First-principles data

trigonal Hf3Zr3NiSb2 (P31m, No. 157), neutral missing Sb atom, 27 atoms/cell by PBEsol+DMFT => largest lasting moment of a d shell in the paramagnet 0.048 μB, largest instantaneous moment of a d shell 1.075 μB
Cr2Rh3Zn (P4/mmm), (110) surface, 4.2 Å film by PBEsol+DMFT => largest lasting moment of a d shell in the paramagnet 3.234 μB, largest instantaneous moment of a d shell 3.557 μB
monoclinic Mn3FeB4 (Pm, No. 6), Pt dopant on a Fe site, 1-in-4 replacement by PBEsol+DMFT => largest lasting moment of a d shell in the paramagnet 1.217 μB, largest instantaneous moment of a d shell 2.222 μB
Fe3Al (Fm-3m), Re substituting for Fe (next to 8 Fe), 1 in 24 by PBEsol+DMFT => largest lasting moment of a d shell in the paramagnet 2.321 μB, largest instantaneous moment of a d shell 2.614 μB
double perovskite Sr2AlTaO6 (Fm-3m), Cu substituting for Ta, 1 in 4 by PBEsol+DMFT => largest lasting moment of a d shell in the paramagnet 0.000 μB, largest instantaneous moment of a d shell 0.961 μB
MgVO2 (C2/m) by PBEsol+DMFT => largest lasting moment of a d shell in the paramagnet 2.880 μB, largest instantaneous moment of a d shell 2.961 μB
full-Heusler CrCo2Ga, Mo dopant on a Cr site, 1-in-8 replacement by PBEsol+DMFT => largest lasting moment of a d shell in the paramagnet 2.611 μB, largest instantaneous moment of a d shell 3.079 μB
2H-barium nickelate, Be dopant on an O site, 1-in-18 replacement by PBEsol+DMFT => largest lasting moment of a d shell in the paramagnet 0.903 μB, largest instantaneous moment of a d shell 1.333 μB
RhCo3 (R-3m), Ni substituting for Co (site 4 of 4), 16.7% Ni by PBEsol+DMFT => largest lasting moment of a d shell in the paramagnet 0.780 μB, largest instantaneous moment of a d shell 1.629 μB
tetragonal Cs2RuCl2Br4 (I4/mmm, No. 139) by PBEsol+DMFT => largest lasting moment of a d shell in the paramagnet 1.732 μB, largest instantaneous moment of a d shell 2.125 μB
FeCo2Pt3Ni2 (P4mm) by PBEsol+DMFT => largest lasting moment of a d shell in the paramagnet 2.434 μB, largest instantaneous moment of a d shell 2.698 μB
cubic RhSbS (P213, No. 198), Cl dopant on a S site, x_Cl = 25% by PBEsol+DMFT => largest lasting moment of a d shell in the paramagnet 0.098 μB, largest instantaneous moment of a d shell 1.166 μB